At the r2SCAN level, YRuGa (space group P-62m) shows a D_calc of 7.784 g cm⁻³, an average nearest-neighbor distance of 2.706 angstrom, a unit-cell edge length a of 7.340 angstrom, a c of 3.562 angstrom and an average of the 13 shortest interatomic distances from the Y site of 3.088 angstrom. At the HSE06 level, ZrSn3O8 (space group No. 8) shows a D_calc of 5.622 g cm⁻³, an average nearest-neighbor distance of 1.985 angstrom, a unit-cell edge length a of 13.02 angstrom, a cell length b of 3.963 angstrom, a c of 6.884 angstrom and a lattice parameter β (conventional cell) of 106.8 degrees. According to HSE06+D3, In2Se2BrI (space group Cm) has a D_calc of 4.735 g cm⁻³, an average nearest-neighbor distance of 2.583 angstrom, a unit-cell edge length a of 15.36 angstrom, a cell length b of 4.155 angstrom, a c of 7.372 angstrom and a lattice parameter β (conventional cell) of 117.6 degrees. At the r2SCAN level, TiFe2Co2Au (space group No. 44) (remark: doubtful) shows a D_calc of 10.06 g cm⁻³, an average nearest-neighbor distance of 2.520 angstrom, a unit-cell edge length a of 4.812 angstrom, a cell length b of 4.823 angstrom, a c of 6.752 angstrom and an average bond length from Co to its 6 closest atoms of 2.401 angstrom.